{"formula": "zinc substituting for aluminum near the interface of amorphous Al2O3 on amorphous InGaZn4O7", "case": "5.2 Å from interface 1 in a-Al2O3, coordinated by 4 O", "xc": "HSE06", "remark": "one site in one model; a metastable level; the glass itself may hold the carrier; this method missed its lab check; includes rebonding", "vertical level above valence band of amorphous InGaZn4O7 (charge 0 to -1) [eV]": 2.63, "relaxation energy after the vertical transition (charge 0 to -1) [eV]": 1.74, "vertical level above valence band of amorphous InGaZn4O7 (charge -1 to 0) [eV]": -0.10, "relaxation energy after the vertical transition (charge -1 to 0) [eV]": 0.98, "mass-weighted displacement ΔQ between the charge states (0/-1) [amu^½ Å]": 6.1}
{"formula": "O vacancy near the amorphous HfO2/amorphous InGaZn4O7 interface", "case": "a-InGaZn4O7 side, 5.1 Å from interface 2, local coordination 2 Ga + 2 Zn", "xc": "HSE06", "remark": "one site in one model; one charge is only metastable; the defect moves or rebonds away from this site; a lower structure may be missing; this method missed its lab check; includes rebonding", "vertical level above valence band of amorphous InGaZn4O7 (charge +1 to +2) [eV]": 0.98, "relaxation energy after the vertical transition (charge +1 to +2) [eV]": 3.39, "mass-weighted displacement ΔQ between the charge states (+2/+1) [amu^½ Å]": 16.4}